Simulation summary

Task: estimate the r²SCAN+rVV10 result for rock salt AlN with Be on 12.5% of the cation sites and Zr on 12.5% of the cation sites (stress-free, one quasi-random Al36Be6Zr6N48 cell) (remark: this method missed its lab check).
Answer: energy relative to the wurtzite phase 247.3 meV per formula unit

Task: estimate the ωB97M-V with measured sublimation enthalpies result for the reaction Ni(CH2CHCH2)Cp(g) + 3 H2(g) → Ni(s) + 4 C2H4(g) (remark: this method missed its lab check).
Answer: reaction enthalpy at 298 K -1.00 eV

Task: estimate the r²SCAN result for an O atom (bonded to 2 In and 2 Ga; 3.03 Å from the defect) at interstitial H (charge -1; as a hydroxyl; nearest metals Ga at 2.3 Å, Ga at 2.3 Å, Ga at 2.7 Å, In at 2.8 Å and In at 2.9 Å) in amorphous indium gallium zinc oxide with an atomic ratio of In:Ga:Zn = 2:3:1 (remark: such values missed their lab check; a learned potential made the glass; metals trap two of the electrons, and in HSE06 such forms are almost never as stable as charge +1).
Answer: quadrupole coupling C_Q of ¹⁷O -1.85 MHz and field-gradient asymmetry η 0.89

Task: estimate the rev-vdW-DF2//r²SCAN+rVV10 result for the clean Au(100) surface after uptake of 5.9 H atoms/nm² (1.34 nm² supercell) (remark: r2SCAN+rVV10 missed its lab check on level shifts).
Answer: work function 5.32 eV and change in work function from the unmodified surface 0.01 eV

Task: estimate the r²SCAN+rVV10 result for a bilayer of PtSSe (S-Pt-Se from the bottom) with its upper layer shifted 5/6 of the cell's long diagonal from AbC CaB stacking (site labels read bottom to top with capitals for anions, AbC AbC stacking at 1/3) (remark: not checked against measurements).
Answer: energy relative to AbC AbC stacking 72.14 meV per unit cell, interlayer spacing between the facing atomic planes 3.452 Å and electrostatic potential step (vacuum above minus below) 1329.3 mV

Task: estimate the HSE06 result for Co on Zr's site in monoclinic ZrO2 [P21/c] (charge -2, spin 3/2, about C1 symmetry, nucleus: O with 2 Zr at 1.99 to 2.01 Å and 1 Co at 2.16 Å, 2.16 Å from the atom with the most spin).
Answer: isotropic ¹⁷O hyperfine coupling a -10.1 MHz, axial ¹⁷O hyperfine coupling b (A∥ = a + 2b) -2.59 MHz, quadrupole coupling eQVzz/h of ¹⁷O -0.42 MHz, field-gradient asymmetry η 0.47, net spin on the atom (in its Voronoi cell) 0.038 electrons and net s spin on the atom (in its PAW sphere) 0.004 electrons

Q: What does transition-state theory on r²SCAN+rVV10 give for the reaction OH* → O* + H* (ligand's decomposition on a metal; following H2O → OH* + H) on Cu(111) clean surface (0.88 nm² supercell) (remark: not checked against measurements)?
A: The log10 of the rate constant of crossing the barrier in s⁻¹ (100 °C) is -7.5, the log10 of the rate constant of crossing the barrier in s⁻¹ (200 °C) is -3.2, the log10 of the rate constant of crossing the barrier in s⁻¹ (300 °C) is -0.4 and the log10 of the rate constant of crossing the barrier in s⁻¹ (400 °C) is 1.6.

Q: What does r²SCAN give for an extra Ni atom in amorphous HfSiO4 (charge 0, mean over cells' lowest sites) (remark: this method missed its lab check; a learned potential made the glass)?
A: The distance from Ni to its nearest atom is 1.84 Å.

Q: What does r²SCAN molecular dynamics give for the recoil ejection of F from the surface of p(2×2)-reconstructed Ge(100) slab (initially adsorbate-free, tilted dimers) with F added at a surface density of 6.3 nm⁻² (1.28 nm² slab at 0 K, outermost F launched along the outward normal, 1 bond to substrate Ge) (remark: not checked against measurements)?
A: The outward kinetic energy left to the F once it has escaped (estimated after a recoil of 5.165 eV) is 0.09 eV and the outward kinetic energy left to the F once it has escaped (estimated after a recoil of 6.809 eV) is 1.93 eV.

Q: What does RPBE//r²SCAN+rVV10 give for the reaction H2(g) + CH3* → H* + CH4(g) (exchange with a surface group; the molecule's H atom bonds to the surface group's C atom, and the rest of the molecule stays on the surface) at a surface In atom at the trench's edge on otherwise clean InAs(001)-β2(2×4) surface (adjacent As-H group, surface supercell of 2.96 nm²) (remark: not checked against measurements)?
A: The adsorption energy before reaction (negative if bound) is 0.06 eV, the reaction energy (from the separated reactants to the separated products) is -0.07 eV, the reaction energy (from the separated reactants to the separated products, at the best site found) is -0.48 eV, the reaction energy (from the separated reactants to the adsorbed products, before desorption) is 0.05 eV and the desorption energy of the gaseous product is -0.12 eV.

Q: What does RPBE on rescaled r²SCAN geometries give for B trapped at a vacancy of Ti in titanium aluminum nitride TiAlN2 [I4_1/amd, #141] (remark: not checked against measurements; the lone vacancy reconstructs, with one Al atom moved from its own site to a site of Ti)?
A: The log10 of the vacancies per host atom needed to trap half of the B (100 °C) is -48.8, the log10 of the vacancies per host atom needed to trap half of the B (400 °C) is -27.1 and the log10 of the vacancies per host atom needed to trap half of the B (800 °C) is -17.0.

Q: What does G0W0@ωB97X-D3(BJ)//ωB97X-D3(BJ) give for gaseous 4-CF3C6H4NH2 (name: 4-(trifluoromethyl)aniline)?
A: The binding energy of occupied level 7 (counted from the highest, with levels of like energy grouped) is 14.7 eV, the binding energy of occupied level 8 (counted from the highest, with levels of like energy grouped) is 14.9 eV, the binding energy of occupied level 9 (counted from the highest, with levels of like energy grouped) is 14.9 eV, the binding energy of occupied level 10 (counted from the highest, with levels of like energy grouped) is 15.1 eV, the binding energy of occupied level 11 (counted from the highest, with levels of like energy grouped) is 15.3 eV and the binding energy of occupied level 12 (counted from the highest, with levels of like energy grouped) is 15.9 eV.

Q: What does transition-state theory with Eckart tunneling on r²SCAN-D4//ωB97X-D3(BJ) give for the gas-phase formation of ZrClF3 and BCl2F from ZrF4 and BCl3 via ligand exchange (remark: not checked against measurements; overstated, as the saddle lies below the reactants)?
A: The log10 of the rate constant in cm³ molecule⁻¹ s⁻¹ (100 °C, high-pressure limit) is -12.6, the log10 of the rate constant in cm³ molecule⁻¹ s⁻¹ (200 °C, high-pressure limit) is -12.8, the log10 of the rate constant in cm³ molecule⁻¹ s⁻¹ (300 °C, high-pressure limit) is -12.9 and the log10 of the rate constant in cm³ molecule⁻¹ s⁻¹ (400 °C, high-pressure limit) is -13.0.

Task: estimate the r²SCAN on r²SCAN+rVV10 geometries result for a surface Ru atom (bonded to O and 9 Ru, and to Cl of the adsorbate; 1.1 Å below the adsorbate-free surface's top heavy atom; one of 2 alike) beside intact adsorbed NbCl5 on Ru(0001)-(2×2) with 0.25 ML of O in hcp sites (adsorption density 0.99 nm⁻²).
Answer: Bader charge of Ru (ground state) 0.34 e and Bader charge of Ru (with the core hole, counting its charge) 0.01 e

Task: estimate the PBEsol + non-self-consistent spin-orbit coupling on rescaled r²SCAN geometries result for a free-standing 1.08 nm thick (0001) film of Os [P6_3/mmc, #194] (5-atomic-layer slab, ordered Cl adsorption on the top side at a coverage of 7.7 × 10¹⁴ atoms/cm², conduction along [11-20] at 300 K) (remark: not checked against measurements; the adsorbed atoms are so close that they probably repel and overlap).
Answer: ballistic conductance per width (Fermi level shifted by -0.2 eV) 13.6 G₀/nm, ballistic conductance per width (Fermi level shifted by -0.1 eV) 14.0 G₀/nm, ballistic conductance per width (Fermi level shifted by +0.1 eV) 15.1 G₀/nm and ballistic conductance per width (Fermi level shifted by +0.2 eV) 16.1 G₀/nm

Q: What does TASK give for V_As close to the interface of Al2O3 and As-terminated GaAs(001) (6.5 Å into the GaAs from interface 1, the upper As-terminated (001) face of GaAs against Al2O3, at a site bonded to 4 Ga) (remark: one site in one model; a metastable level in HSE06; the same calculation in HSE06 missed its lab check)?
A: The transition level above valence band of GaAs (+1/0) is 0.62 eV.

Q: What does PBEsol on HSE06 geometries give for the Ag_Ga defect in gallium nitride GaN (charge -1, spin 1/2, about C3v symmetry, nucleus: Ga with 4 N at 1.95 to 1.96 Å, 7.3 Å from the atom with the most spin) (remark: the isotropic part lacks core polarization)?
A: The isotropic ⁶⁹Ga hyperfine coupling a is 14.7 MHz and the axial ⁶⁹Ga hyperfine coupling b (A∥ = a + 2b) is 0.95 MHz.

Q: What does LAK on r²SCAN geometries give for an O atom (bonded to 2 In and 1 Ga at 1.84 to 2.22 Å) in amorphous indium gallium zinc oxide with an atomic ratio of In:Ga:Zn = 3:2:1 (pristine structure from quench run 6) (remark: such values missed their lab check; a learned potential made the glass)?
A: The quadrupole coupling C_Q of ¹⁷O is 5.15 MHz.

Q: What does rev-vdW-DF2 give for the reaction Rh(C2H4)2(acac)* + O* → Rh(CH3C(O)CHC(CH2)O)(C2H4)2* + OH* on Rh(100) (acac: acetylacetonate) (remark: this method puts whole depositions too far uphill)?
A: The reaction energy (each species adsorbed separately) is -0.53 eV.

Q: What does PW6B95-D3(BJ)//ωB97X-D3(BJ) give for the gas-phase metathesis Ni(C3H5)(C5H5) + SiH(CH3)3 → NiH(C5H5) + Si(CH2CHCH2)(CH3)3 (remark: not checked against measurements; part of the path wasn't followed, so the barrier may be higher)?
A: The activation enthalpy at 298 K (from separated reactants, singlet path) is 108.6 kJ/mol.

Task: estimate the optB86b-vdW on r²SCAN geometries result for the Ge_i defect in niobium nitride Nb4N3 [I4/mmm, #139] (remark: not checked against measurements).
Answer: solution energy (against bulk Ge) 3.40 eV

Q: What does r²SCAN ΔSCF on r²SCAN+rVV10 geometries give for a surface Hf atom (bonded to 5 F and 2 O, and to O of the adsorbate; 1.0 Å below the adsorbate-free surface's top heavy atom) beside intact adsorbed SiMe3(OMe) on F-terminated m-HfO2(-111) (18.3 F nm⁻²) (adsorption density 0.76 nm⁻²) (remark: its lab check passed, but had no case like this; the surface is metastable, as it has a lower form; its calibration, in a metal, may not carry over; a bond of the surface opens; less sure, as electrons probably drifted into a level that the hole pulls down; less sure for a transition metal in a compound)?
A: The core-level Hf 4f7/2 binding energy (from the vacuum level of the adsorbate-free surface, calibrated to one measured line) is 25.83 eV.

Task: estimate the DD-RSH-CAM result for the Br_O defect in bixbyite Sc2O3.
Answer: distance from the Br atom to its nearest neighbour, O (charge +5) 1.70 Å, displacement of the Br atom from the lattice site (charge +5) 1.86 Å, distance from the Br atom to its nearest neighbour, O (charge +4) 1.76 Å, displacement of the Br atom from the lattice site (charge +4) 1.73 Å, distance from the Br atom to its nearest neighbour, O (charge +2) 2.31 Å and displacement of the Br atom from the lattice site (charge +2) 0.58 Å

Task: estimate the ωB97M-V/SMD//B3LYP-D4 result for the aqueous oxidation of the Si-Si bond of SiH-Si at a corner of a ten-atom cage cut from silicon and capped with H, as on a (111) face (a cluster model of silicon) by H2SO5 (3 extra waters included explicitly, relative to the preassociated etchant at 1 M, single-step oxidation path) (remark: this method missed its lab check).
Answer: gas-phase electronic part of the Gibbs energy barrier at 25 °C 187.6 kJ/mol, continuum solvation part of the Gibbs energy barrier at 25 °C -94.7 kJ/mol, zero-point part of the Gibbs energy barrier at 25 °C -4.8 kJ/mol, thermal enthalpy part of the Gibbs energy barrier at 25 °C 2.0 kJ/mol and entropic (-TΔS) part of the Gibbs energy barrier at 25 °C 51.8 kJ/mol